Calculated properties

cubic Sr11In7(100) surface (Fm-3m), outermost layer a half-occupied layer of Sr, subsurface 4 Sr and 4 In and, on the other side, outermost layer a half-occupied layer of Sr, subsurface Sr6In4; r2SCAN meta-GGA; mean surface energy: 0.58 J/m²; mean tensile surface stress averaged over directions: 0.3 N/m
rhombohedral PtO2N2 (R-3m), C at the O position; r2SCAN+rVV10 with HSE06 band edges (remark: further charges may be stable); unpaired electrons (charge 0): 0.00; unpaired electrons (charge -1): 1
orthorhombic barium titanate (C2221), C at the O position, on the 8c site with fractional coordinates (0.0, 0.16, 0.92); r2SCAN with HSE06 band edges; emission width at 300 K (hole capture at charge +2): 0.69 eV
hexagonal TmMgGa(0001) surface (P-62m), outermost layer Tm3Ga, subsurface Mg3Ga2 and, on the other side, outermost layer Mg3Ga2, subsurface Tm3Ga; r2SCAN meta-GGA; mean surface energy: 1.47 J/m²; mean tensile surface stress averaged over directions: 0.0 N/m
trigonal SrIr2O6(2-1-14) surface (P-31m), outermost layer SrO (out of SrIr2O2), subsurface 2 O, Ir2O (out of SrIr2O2) and 2 O, from the bulk band edges; HSE06 hybrid DFT; electron affinity: 4.2 eV
bct indium(101) surface, outermost layer In, subsurface In; r2SCAN meta-GGA; outer atoms move out from slab middle (In): 0.02 Å
orthorhombic CaWON2(010) surface (Pmc21), outermost layer O, subsurface Ca; r2SCAN meta-GGA; surface energy: 0.6 J/m²
trigonal Mg2Ga2SeS4 (P-3m1), Fe at the Mg position; r2SCAN+rVV10 with HSE06 band edges; transition level above valence band (+1/0): 0.60 eV; transition level below conduction band (+1/0): 0.74 eV
tetragonal arsenic pentoxide (P41212), Cr at the As position, 4a position, fractional coordinates 0.72, 0.72, 0, equilibrated with the crystal's decomposition phases; r2SCAN with HSE06 band edges; formation energy with Fermi level at valence band top (charge +1): -0.48 eV; formation energy with Fermi level at valence band top (charge 0): 1.43 eV; formation energy with Fermi level at valence band top (charge -1): 4.37 eV
rhombohedral In2(CN2)3 (R-3c), O at the N position, Δμ from equilibrium with the host's decomposition products; r2SCAN with HSE06 band edges (remark: further charges may be stable); formation energy with Fermi level in mid gap: 1.00 eV
orthorhombic Zr5Rh2In4 (Pbam), neutral missing In atom, 4h site at (0.2, 0.57, 0.5), In-rich conditions; r2SCAN meta-GGA (remark: ends as Rh on In's site beside a vacancy of Rh); unrelaxed formation energy: 2.61 eV; change of net moment: 0.0 μB
orthorhombic Zn2TaN3 (Cmc21), W at the Ta position; r2SCAN with HSE06 band edges; zero phonon line (hole capture at charge 0): 2.71 eV; relaxation energy (hole capture at charge 0): 0.55 eV; mean phonon energy (hole capture at charge 0): 76 meV; lower bound on the Huang Rhys factor (hole capture at charge 0): 7.3; classical barrier to nonradiative capture (hole capture at charge 0): 2.10 eV; emission peak if radiative (hole capture at charge 0): 2.16 eV
trigonal TiMo2Se4S2(0001) surface (P3m1), outermost layer S, subsurface Ti, S and Se; r2SCAN+rVV10; work function: 6.1 eV
tetragonal Sc4MgGa5 (P4/mmm), neutral missing Mg atom, in the magnesium-rich limit; r2SCAN meta-GGA; formation energy: 0.3 eV
2H-tungsten disulfide (P63/mmc), S-on-W antisite; r2SCAN+rVV10 with HSE06 band edges; unpaired electrons (charge 0): 0.00; unpaired electrons (charge -1): 1; unpaired electrons (charge -2): 0.00
monoclinic Na4Fe2O5(10-2) surface (P21/c), outermost layer O, subsurface Na2FeO, from the bulk band edges; HSE06 hybrid DFT; ionization energy: 5.1 eV
Al2(CN2)3 (R-3c), Ti on Al's site; HSE06 hybrid DFT; transition level above valence band (+1/0): 1.86 eV; transition level below conduction band (+1/0): 2.32 eV; transition level above valence band (0/-1): 3.88 eV; transition level below conduction band (0/-1): 0.29 eV
monoclinic GaAl2Sb3 (Cc), Sb-on-Al antisite, Wyckoff position 4a (0.0, 0.42, 1.0); r2SCAN+rVV10 with HSE06 band edges; unpaired electrons (charge +2): 0.00; unpaired electrons (charge +1): 1; unpaired electrons (charge 0): 0.00; unpaired electrons (charge -1): 1; unpaired electrons (charge -2): 0.00
orthorhombic CuGaSeS (I212121), Fe at the Cu position, defect formation energy minimized over growth conditions; r2SCAN with HSE06 band edges; formation energy with Fermi level in mid gap: 0.47 eV
cubic ordered ZnSe0.875S0.125 (F-43m), neutral missing Se atom, 4a site (0, 0, 0), Se-rich conditions; r2SCAN meta-GGA; formation energy: 3.8 eV
monoclinic Ga4TiO8(71-1) surface (C2/m), outermost layer Ga4TiO8, subsurface Ga4TiO8, from the bulk band edges; r2SCAN meta-GGA; ionization energy: 7.9 eV
majindeite (Mg2Mo3O8), N at the O position, 2a site at x = 0, y = 0, z = 0.05, growth conditions giving the lowest defect formation energy; r2SCAN with HSE06 band edges; formation energy with Fermi level in mid gap: 1.29 eV
m-hafnium oxide, Zr at the Hf position complexed with F at the O position; r2SCAN meta-GGA; lowest energy found relative to the nearest pair (charge +1, 4.87 Å apart): 0.01 eV; lowest energy found relative to the nearest pair (charge +1, 4.98 Å apart): 0.02 eV
monoclinic Ba2Sc2(B2O5)(BO3)2 (C2/c), Mg at the Sc position, Wyckoff position 4a (0, 0, 0); HSE06 hybrid DFT (remark: further charges may be stable); transition level above valence band (0/-1): 0.63 eV; transition level below conduction band (0/-1): 4.69 eV
Sc3.75Mn1.25Ge3 (P63/mcm), disordered solid solution; r2SCAN meta-GGA; volume: 19 Å³ per atom
rhombohedral KTbS2 (R-3m), N at the S position; r2SCAN+rVV10 with HSE06 band edges; emission width at 300 K (electron capture at charge 0): 0.47 eV
orthorhombic strontium scandate (Pnma), missing Sc atom, on the 4c site with fractional coordinates (0.07, 0.25, 0.39); r2SCAN with HSE06 band edges (remark: further charges may be stable); unpaired electrons (charge +1): 0.00; unpaired electrons (charge -2): 1; unpaired electrons (charge -3): 0.00
rhombohedral BaCaNiZn (R3m); r2SCAN+rVV10; nearest neighbours (Ni–Zn): 2.44 Å; nearest neighbours (Ca–Zn): 3.02 Å; nearest neighbours (Ba–Ni): 3.28 Å
tetragonal ordered GaSb0.75As0.25 (I-42m), C at the Sb position, Wyckoff position 4d (0, 0.5, 0.25), growth conditions most favorable for the defect; r2SCAN+rVV10 with HSE06 band edges; formation energy with Fermi level at valence band top (charge 0): 2.22 eV; formation energy with Fermi level at valence band top (charge -1): 2.24 eV
Hf0.233Sm0.767N (Fm-3m), disordered solid solution; r2SCAN meta-GGA; mean nearest neighbour distances (Hf–N): 2.33 Å; mean nearest neighbour distances (Sm–N): 2.51 Å
BaAl(BO3)F2 (P-62c), Be on B's site; DD-RSH-CAM; transition level above valence band (0/-1): 3.44 eV; transition level below conduction band (0/-1): 7.51 eV
monoclinic ordered Hg0.5Cd0.5O (C2/m), La at the Hg position, Δμ from equilibrium with the host's decomposition products; r2SCAN with HSE06 band edges (remark: The perfect crystal gains by a distortion that a defect or a carrier set off in the larger supercell, so it is probably unstable at 0 K, and these numbers are for the undistorted form); formation energy with Fermi level in mid gap: 2.34 eV